Computed values

ωB97M-V/C-PCM//B3LYP-D4 run on aqueous cleavage of the Si-O bond of SiF2-O in the ring SiF2O(SiH2O)4 (a cluster model of SiO2) by H3PO4, 3 extra explicit H2O, [etchant] = 1 M, associative pathway (remark: this method missed its lab check; the change with temperature is unreliable) finished: lg(k/s⁻¹) per bond from Eyring theory at 80 °C and c(etchant) = 1 mol/L = 2.8, lg(k/s⁻¹) per bond from Eyring theory at 160 °C and c(etchant) = 1 mol/L = 2.6
PBEsol on r2SCAN geometries run on Ge_Ti in a-Ti42C17N41, arithmetic mean over sites (remark: not checked against measurements; a learned potential made the glass; some hops differ from the host atom's; sites were chosen for an easy hop of the host's atom) finished: binding energy to a neighboring Ti vacancy (positive = attractive) = 0.68 eV